DFT results

GaAlN2 (space group Cm), +0.75% biaxial strain in the (100) plane by LDA => electron effective mass m* 0.25 m_0